TASK on r²SCAN geometries gives 4H-SiC (space group P6₃mc) in which Mn replaces 6.25% of the Si atoms (3.0×10²¹ cm⁻³) (dopants: neutral and periodic, site: quasi-cubic, neighbors: 4 C, lattice: undoped r2SCAN, site symmetry: 3m, SOC: off) (remark: not checked against measurements; another form is close in energy, and other methods may prefer it) a calculated mean energy of the third-lowest majority-spin impurity band in the gap (above the valence band edge) of 1.94 eV, a calculated bottom of the third-lowest majority-spin impurity band in the gap (above the valence band edge) of 1.67 eV, a calculated top of the third-lowest majority-spin impurity band in the gap (above the valence band edge) of 2.22 eV, a filling of the third-lowest majority-spin impurity band in the gap of 0.0 %, a share on Mn of the third-lowest majority-spin impurity band in the gap of 41 % and a share on Mn's neighbors of the third-lowest majority-spin impurity band in the gap of 40 %.